crystal, space group, theory, remark, result
SrPb₄SeS₄, Imm2, r²SCAN, -, hole conductivity effective mass (directional harmonic mean) 0.236 m0; highest zone-center phonon frequency of the computed cell 235.0 cm^-1; ΔH_mix relative to SrPb₄Se₅ (Immm) and SrPb₄S₅ (Immm) -0.231 meV atom⁻¹
Cd6S5Se, P31m, mBEEF, -, hole conductivity effective mass (directional harmonic mean) 0.451 m0
KLaGeF₆, P3, PBEsol, -, hole conductivity effective mass (directional harmonic mean) 2.720 m0; G_VRH 20.65 GPa; E_Hill 53.29 GPa; elastic tensor component C11 66.22 GPa; elastic tensor component C12 23.45 GPa
InGa₃Al₂N₆, P-4m2, PBEsol, doubtful, hole conductivity effective mass (directional harmonic mean) 0.515 m0
NaNiCl₃, R-3, PBEsol+U+SOC, doubtful, hole conductivity effective mass (directional harmonic mean) 2.501 m0
Ga₂SeTe₂, Cc, LDA, -, hole conductivity effective mass (directional harmonic mean) 0.341 m0
Pb4Te2BrCl3, Cm, rSCAN, -, hole conductivity effective mass (directional harmonic mean) 0.900 m0
CsRbGe2F6, Pm, LDA, doubtful, hole conductivity effective mass (directional harmonic mean) 1.310 m0
FrRuF₆, R-3m, HSE03, doubtful, hole conductivity effective mass (directional harmonic mean) 8.861 m0
ordered Hg₀.₂₅Mg₀.₇₅S₀.₇₅Se₀.₂₅, R3m, r2SCAN+D3(BJ), -, hole conductivity effective mass (directional harmonic mean) 0.475 m0
ordered K₀.₅Na₁.₅Te, P-4m2, HLE16, doubtful, hole conductivity effective mass (directional harmonic mean) 1.748 m0
SrZrO₂Te, P4mm, TASK, doubtful, hole conductivity effective mass (directional harmonic mean) 0.823 m0
SbAs₃N₄O₄, P1, r²SCAN, doubtful, hole conductivity effective mass (directional harmonic mean) 2.270 m0
KAg₃TiSe₄, P-43m, r²SCAN, -, hole conductivity effective mass (directional harmonic mean) 0.661 m0
TiSi5C6, P3m1, MS-PBEl, -, hole conductivity effective mass (directional harmonic mean) 0.752 m0
ordered GeAl₀.₅Ga₁.₅O₄, P1, r²SCAN, doubtful, hole conductivity effective mass (directional harmonic mean) 2.067 m0